Computed values

hybrid DFT (HSE06) run on AlInSb₂ (space group No. 115) finished: volume = 32 A^3/atom
the study of a defect (r2SCAN+rVV10, against HSE06's band edges) run on Ag2SnSe3 (space group Cc), interstitial H finished: defect formation energy (DFE) with EF at the center of the band gap, under defect-favoring growth conditions = 0.99 eV
DFT (r2SCAN) run on PbSr₃I₈ (space group No. 2) finished: calculated density = 4.86 g/cm^3, energy above the convex hull of competing phases = 20 meV per atom, cohesive energy per atom = 3.15 eV atom⁻¹
DFT (r2SCAN) run on Tm4N3Se (space group R-3m), (01-18) surface finished: surface energy = 1.0 J/m2
r2SCAN+rVV10 run on HgTb₅Se₄ (space group No. 87), (001) surface finished: surface energy = 0.9 J/m2
DFT (r2SCAN) run on calcium ferrate(IV) (CaFeO₃) (space group No. 62), (001) surface finished: vacuum work function = 5.7 eV
DFT (r2SCAN) run on Mg2Pt2Ga (space group P-3m1) finished: net magnetization = 0.0 Bohr magnetons per atom
DFT (r2SCAN) run on HfNb2C3 (space group P-3m1), (10-12) surface finished: vacuum work function = 3.5 eV